r2SCAN meta-GGA run on zincblende ZnS (F-43m), Al_Zn–Ag_Zn complex, charge 0 finished: net atomic charge from Bader analysis for one S atom 1.4 Å from the center of the defect = -1.17 e, avg. Bader charge (2 S sites, 3.0 Å from defect center) = -1.17 e, avg. Bader charge (2 S sites, 3.1 Å from defect center) = -0.91 e, avg. Bader charge (4 Zn sites, 3.3 Å from defect center) = 0.94 e, net atomic charge from Bader analysis for one S atom 4.0 Å from the center of the defect = -1.17 e, net atomic charge from Bader analysis for one S atom 4.2 Å from the center of the defect = -0.91 e